Calculated properties

Task: estimate the r2SCAN result for P42/nmc-phase ZrO2 (tetragonal) (epitaxial constraint: polar phase (111), biaxial strain +1%, orientation chosen by lowest energy for this phase) (remark: the same calculation in r2SCAN+rVV10 missed its lab check).
Answer: mean static permittivity (at fixed strain) 64.1, static permittivity normal to the film (at fixed strain, with its fourfold axis at about 55° to the film's normal) 43.6, lowest principal static permittivity (at fixed strain) 17.7, middle principal static permittivity (at fixed strain) 58.8 and highest principal static permittivity (at fixed strain) 115.7

Q: What does PBEsol give for Hf0.5Zr0.5O2:Ba (Pca2₁, 6.25% cation-site substitution, 3.12% of O sites vacant for charge balance) (0 GPa, Hf15Zr15Ba2O62 quasirandom supercell, single configuration)?
A: The mean static permittivity (at fixed strain) is 25.0, the static permittivity along the long axis a (at fixed strain) is 22.7, the static permittivity along b (at fixed strain) is 25.3 and the static permittivity along the polar axis c (at fixed strain) is 26.9.

Task: estimate the LDA result for Te-substituted rutile TiO2 (4 Te_Ti per 8-f.u. cell) (one quasi-random cell, stress-free, space group P1, the ideal rutile cell's axes a ≤ b, single domain at 0 K and fixed strain) (remark: the same calculation in r2SCAN+rVV10 missed its lab check; functionals give different forms of the rutile cell; the cell is polar, so this may be a frozen ferroelectric's response; undoped rutile TiO2 comes out much too soft).
Answer: mean static permittivity 43.0, static permittivity along a 35.0, static permittivity along b 33.1 and static permittivity along c 61.1

Task: estimate the PBEsol result for Y–Ga co-doped polar o-phase Hf0.5Zr0.5O2 (Pca2_1) with Y on 3.12% and Ga on 3.12% of cation sites, compensated by vacancies on 1.56% of O sites (0 GPa, Hf15Zr15YGaO63 quasirandom supercell, single configuration).
Answer: mean static permittivity (at fixed strain) 24.9, static permittivity along the long axis a (at fixed strain) 21.5, static permittivity along b (at fixed strain) 26.3 and static permittivity along the polar axis c (at fixed strain) 26.9

Q: What does LDA give for Nd-doped anatase TiO2 with 1 Nd on the Ti sublattice and 1 H at interstitial sites per 8 f.u. (most stable of the configurations tested, unstressed P1 structure, axes as in ideal anatase with a ≤ b, single-domain constant-strain values at 0 K) (remark: the same calculation in r2SCAN+rVV10 missed its lab check; the cell is polar, so this may be a frozen ferroelectric's response)?
A: The mean static permittivity is 30.7, the static permittivity along a is 37.4, the static permittivity along b is 30.3 and the static permittivity along c is 24.3.

Task: estimate the PBEsol result for cation-codoped polar orthorhombic HfO2 containing Ca (6.25% of cation sites) and Mo (6.25% of cation sites) (0 GPa, Hf28Ca2Mo2O64 quasirandom supercell, single configuration).
Answer: mean static permittivity (at fixed strain) 25.0, static permittivity along the long axis a (at fixed strain) 21.9, static permittivity along b (at fixed strain) 27.5 and static permittivity along the polar axis c (at fixed strain) 25.6

Q: What does PBEsol give for monoclinic (P21/c) Hf0.5Zr0.5O2 with uncompensated vacancies on 1.56% of the O sites (clamped to the polar phase's (111) plane at +2% biaxial strain, in its own lowest orientation, one quasi-random Hf16Zr16O63 cell) (remark: not checked against measurements)?
A: The mean static permittivity (at fixed strain) is 20.7, the static permittivity normal to the film (at fixed strain, with its long axis at about 55° to the film's normal, its twofold axis at about 55° to the film's normal and the normal within its obtuse angle) is 21.4, the mean optical permittivity is 5.52, the lowest principal static permittivity (at fixed strain) is 17.0, the middle principal static permittivity (at fixed strain) is 22.2 and the highest principal static permittivity (at fixed strain) is 22.9.

Task: estimate the PBEsol result for Zr-substituted rutile TiO2 (1 Zr_Ti per 8-f.u. cell) ((110) thin film strained to match MoO2 in plane, Cm phase, a ≤ b in the ideal rutile setting, single-domain state at 0 K, clamped (constant strain)) (remark: the same calculation in r2SCAN+rVV10 missed its lab check; for one orientation of the dopants; the cell is polar, so this may be a frozen ferroelectric's response; undoped rutile TiO2 comes out much too soft).
Answer: mean static permittivity 68.6, static permittivity normal to the film 92.5, static permittivity along a 62.5, static permittivity along b 62.5 and static permittivity along c 80.8

Task: estimate the r2SCAN result for monoclinic (P21/c) HfO2 with Sc on 6.25% of the cation sites and compensating vacancies on 1.56% of the O sites (clamped to the polar phase's (111) plane at -3% biaxial strain, in its own lowest orientation, one quasi-random Hf30Sc2O63 cell) (remark: not checked against measurements; the monoclinic phase is strongly distorted).
Answer: mean static permittivity (at fixed strain) 19.1, static permittivity normal to the film (at fixed strain, with its long axis at about 55° to the film's normal, its twofold axis at about 55° to the film's normal and the normal within its acute angle) 18.5, mean optical permittivity 4.52, lowest principal static permittivity (at fixed strain) 14.8, middle principal static permittivity (at fixed strain) 18.9 and highest principal static permittivity (at fixed strain) 23.6

Task: estimate the PBEsol result for tetragonal (P42/nmc) ZrO2 with Ga on 6.25% of the cation sites and compensating vacancies on 1.56% of the O sites (clamped to the polar phase's (111) plane at +3% biaxial strain, in its own lowest orientation, one quasi-random Zr30Ga2O63 cell) (remark: the same calculation in r2SCAN+rVV10 missed its lab check; the tetragonal cell is distorted, and is tetragonal only on average).
Answer: mean static permittivity (at fixed strain) 44.7, static permittivity normal to the film (at fixed strain, with its fourfold axis at about 55° to the film's normal) 31.1, lowest principal static permittivity (at fixed strain) 20.3, middle principal static permittivity (at fixed strain) 37.6 and highest principal static permittivity (at fixed strain) 76.2

Q: What does PBEsol give for rutile-structured TiO2 with Ti-site co-substitution of 1 La and 1 Ta per 16-f.u. supercell (lowest-energy arrangement identified, unstressed, P1, a ≤ b in the ideal rutile setting, single-domain constant-strain response at 0 K) (remark: the same calculation in r2SCAN+rVV10 missed its lab check; the rutile cell is partly reconstructed; the rutile cell can't hold a distortion that may lower it; the cell is polar, so this may be a frozen ferroelectric's response; undoped rutile TiO2 comes out much too soft)?
A: The mean static permittivity is 144, the static permittivity along a is 113, the static permittivity along b is 120 and the static permittivity along c is 198.

Q: What does PBEsol give for the 8-formula-unit SrTiO3 perovskite supercell with 6 Y substituted for Sr and 6 Al for Ti (one quasi-random cell, stress-free, space group Pm, pseudocubic axes a ≤ b ≤ c, single domain at 0 K and fixed strain) (remark: the same calculation in r2SCAN+rVV10 missed its lab check; omits the quantum motion that keeps real SrTiO3 non-polar)?
A: The mean static permittivity is 24.0, the static permittivity along a is 27.2, the static permittivity along b is 21.6 and the static permittivity along c is 23.3.

Task: estimate the r²SCAN+rVV10 result for monoclinic (P21/c) HfO2 with Si on 6.25% of the cation sites (stress-free, one quasi-random Hf30Si2O64 cell).
Answer: mean static permittivity (at fixed strain) 17.0, lowest principal static permittivity (at fixed strain) 14.5, middle principal static permittivity (at fixed strain) 17.3 and highest principal static permittivity (at fixed strain) 19.3

Q: What does HSE06 give for monoclinic (P21/c) Hf0.5Zr0.5O2 with Al on 6.25% and Gd on 6.25% of cation sites and compensating vacancies on 3.12% of O sites (0 GPa, Hf14Zr14Al2Gd2O62 quasirandom supercell, single configuration) (remark: a more distorted form of the stress-free monoclinic phase is lower)?
A: The mean static permittivity (at fixed strain) is 18.2, the lowest principal static permittivity (at fixed strain) is 15.7, the middle principal static permittivity (at fixed strain) is 18.6 and the highest principal static permittivity (at fixed strain) is 20.3.

Q: What does r²SCAN+rVV10 give for polar orthorhombic ZrO2 (space group 29) with a cation-site Te fraction of 3.12% (0 GPa, Zr31TeO64 quasirandom supercell, single configuration)?
A: The mean static permittivity (at fixed strain) is 25.6, the static permittivity along the long axis a (at fixed strain) is 22.8, the static permittivity along b (at fixed strain) is 27.6 and the static permittivity along the polar axis c (at fixed strain) is 26.6.

Task: estimate the PBEsol result for calcium-doped HfO2, monoclinic P21/c polymorph, 3.12% cation-site substitution, 1.56% of O sites vacant as compensation (epitaxially strained to the (111) plane of the polar phase at +1% biaxial strain, in its own lowest-energy orientation, single Hf31CaO63 SQS) (remark: not checked against measurements).
Answer: mean static permittivity (at fixed strain) 19.0, static permittivity normal to the film (at fixed strain, with its long axis at about 55° to the film's normal, its twofold axis at about 55° to the film's normal and the normal within its obtuse angle) 20.6, mean optical permittivity 5.07, lowest principal static permittivity (at fixed strain) 16.3, middle principal static permittivity (at fixed strain) 19.7 and highest principal static permittivity (at fixed strain) 20.9